Computed values

We ran HSE06 on CaSnSi2O7 [C2] and found that its calculated smallest direct gap is 5.514 eV. When B3 BeTe is calculated with PBEsol, the Tr(κ_L)/3 at 300 K is 84.16 W/(m·K) and the isotropic average of the lattice thermal conductivity tensor at 300 K in the absence of isotopic disorder is 170.6 W/(m·K). We ran PBEsol on B4PAsSb2 [Amm2] and found that its formation enthalpy is 0.2 eV atom⁻¹. We ran AM05 on CrPbS2 [R-3m] and found that its calculated VBM–CBM gap is 0.0 eV. When YZrB4 [Immm] is calculated with HSE06 (remark: doubtful: it includes the strain energy of another functional's geometry), the formation enthalpy is -0.8 eV atom⁻¹. When HgCd3STe3 [R3m] is calculated with HSE06, the calculated smallest direct gap is 0.638 eV. We ran r2SCAN+rVV10 on H2Pb2Se2BrCl [Cm] and found that its average distance d_avg from Br to the 3 nearest atoms is 3.031 Å and its average distance d_avg from Cl to the 3 nearest atoms is 2.828 Å. We ran HSE06 on Cs2Li2SeTe [P4mm] and found that its calculated smallest direct gap is 3.179 eV and its directionally averaged hole effective mass (harmonic mean) is 0.855 m₀. We ran MACE-MPA-0 (machine-learned potential) on YScBi2O8 [P2] and found that its bulk modulus is 123 GPa. When LuInSe2 [R3m] is calculated with PET-OMAD-S (machine-learned potential), the formation enthalpy is -1.1 eV atom⁻¹. We ran LDA on Cd2ZnSe2Te [I-4m2] and found that its average electron effective mass is 0.05 m₀. When L10 VIr [P4/mmm] is calculated with AM05, the formation enthalpy is -0.5 eV atom⁻¹.